Simulation summary

compound; case; method; remark; summed infrared intensity of their stretches (before the step, field normal to the surface) [km/mol]
Si(001)-2x1 with a chemisorbed H layer; those unreacted Si-H bonds that were held in place (13 per cell) around the step H* + H* → H2(g) (at neighbouring atoms of two dimers in one row (Si-H and Sn-H)), supercell cross-section 2.4 nm²; finite-field PBEsol; "not checked against measurements; each bond is taken as a local mode"; 169